First-principles data

We ran r²SCAN on interstitial O in CrB-type NbB [Cmcm] and found that its single-atom oxygen binding energy in the host is 0.44 eV, its volume occupied by a single inserted O atom is 10.5 Å^3 and its net spin moment change of the simulation cell after inserting one oxygen atom is 0.00 Bohr magnetons.
We ran HSEsol on Ag₈In₈SbTe₇S₇I [P1] and found that its calculated bandgap is 0.69 eV.
We ran the study of a defect in HSE06 (with r²SCAN's lattice and size correction) on Al on Be's site in ZnBeAsN3 [Cc] and found that its Al donor level below the conduction band minimum (HSE06) is 0.74 eV, its EA − E_VBM of the defect (HSE06) is 3.59 eV and its HSE06 trap depth of the deepest defect level, relative to the nearest band edge is 0.74 eV.
When the (001) facet of Pt₁₈Te₁₇ [Cm] is calculated with RPBE (remark: on the first side of (001), next to Pt), the DFT-RPBE H₂ dissociation barrier starting from the gas-phase molecule is 0.46 eV and the RPBE transition-state energy for H₂ dissociation is 0.46 eV.
When pyrochlore Nd₂Ir₂O₇ is calculated with r²SCAN, the ΔHf is -2.19 eV atom⁻¹.
When Ba5Si4O8Cl10 [P-3m1] is calculated with HSE06, the calculated minimum direct band gap is 5.79 eV and the calculated Eg^SOC is 5.64 eV.
When the hydrogen interstitial in ordered BeGe₀.₅Si₀.₅As₂ [Pc] is calculated with r²SCAN+rVV10, against HSE06's band edges, the donor ionization energy is 0.87 eV, the acceptor ionization energy is 0.49 eV, the ionisation energy of the defect's deepest level with respect to the closer band edge is 0.49 eV and the formation energy of H_i⁺ at the VBM is 1.51 eV.
When Pd₂AgH [Cmcm] is calculated with r²SCAN, the magnetic moment is 0.00 μB/atom.